| compound | symmetry | functional | remark | formation enthalpy [eV per atom] |
|---|---|---|---|---|
| Tl2WBr6 | I4/m | DFT (PBEsol) | - | -0.72 |
| Nb5Te4 | I4/m | DFT-LDA | doubtful: it includes the strain energy of another functional's geometry | -0.35 |
| Cs4Cu2SbBi | Amm2 | DFT-LDA | doubtful: it includes the strain energy of another functional's geometry | -0.27 |
| Hf6VSb2 | P-62m | MACE-MPA-0 (machine-learned potential) | - | -0.33 |
| YPd2Ge2 | I4/mmm | DFT (r2SCAN) | - | -0.85 |
| TaW2S4Se2 | Cm | r2SCAN-L | doubtful: it includes the strain energy of another functional's geometry | -0.88 |
| La2SeF2Cl2 | R-3m | vdW-DF2 | - | -3.35 |
| HfWSi | Pnma | mBEEF | doubtful: it includes the strain energy of another functional's geometry | -0.57 |
| IrCo2Al4 | R-3m | DFT (r2SCAN) | - | -0.56 |
| MgZnO2 | Pmma | MACE-MPA-0 (machine-learned potential) | - | -2.13 |
| Hf4Ir3Cu | I4/mmm | optB88-vdW | - | -0.84 |
| HfWO4 | I41md | r2SCAN+rVV10 | - | -2.80 |